Formula & Space group & System & Functional & Remark & Result \\
\hline
zinc-blende MnN & - & - & PBEsol+DMFT & - & maximum long-time d-shell magnetic moment in the paramagnetic phase 1.282 μB; maximum equal-time d-shell moment 2.322 μB; QP mass enhancement 2.813 \\
Pb2Sn2Se2STe & Cm & +3% isotropic strain within the (001) plane & DFT-HSE06 & - & a-axis length 14.87 Å; unit-cell edge length b 4.453 Å; lattice constant c 7.339 Å; mass per unit volume 6.690 g cm⁻³; minimum distance from Pb to its nearest neighbors 2.882 Å; longest Pb–X distance (X = first-shell neighbor) 3.376 Å \\
Zr4NiPd & I422 & - & MACE-MPA-0 (machine-learned potential) & without LO-TO splitting & highest Γ-point phonon frequency 183 cm-1 \\
BeZnSeTe & R3m & +3% strain applied along the [1-100] axis & DFT-r2SCAN & - & avg. transverse strain εT -0.694 % \\